Compound & Case & Functional & Remark & Result \\
\hline
Ga in place of one Ni atom 0.5 Å below the Ni/Si-terminated NiSi(111) surface & axes b < a < c & RPBE on rescaled rev-vdW-DF2 geometries & the same calculation in rev-vdW-DF2 missed its lab check on pure metals; a host atom moved far off its site & substitution energy (Ga taken from gaseous GaH3 minus 3/2 H2, Ni returned to ferromagnetic solid Ni) -0.67 eV; segregation energy (from the like site 4.0 Å deep, negative if this site is favored) -1.78 eV \\
stepped Ir(211) with one Ir atom at a depth of 4.6 Å replaced by P & - & rev-vdW-DF2 & this method missed its lab check on pure metals & substitution energy (P taken from gaseous PH3 minus 3/2 H2, Ir returned to solid Ir) 1.07 eV \\
Mo(110) with one Mo atom 2.1 Å below the surface replaced by Sb & - & rev-vdW-DF2 & this method missed its lab check on pure metals & substitution energy (Sb taken from gaseous SbH3 minus 3/2 H2, Mo returned to solid Mo) -0.39 eV; segregation energy (from the like site 4.4 Å deep, negative if this site is favored) 0.26 eV \\
stepped Rh(211) with one Rh atom at a depth of 4.5 Å replaced by Ru & - & rev-vdW-DF2 & this method missed its lab check on pure metals & substitution energy (Ru taken from solid Ru, Rh returned to solid Rh) 0.04 eV \\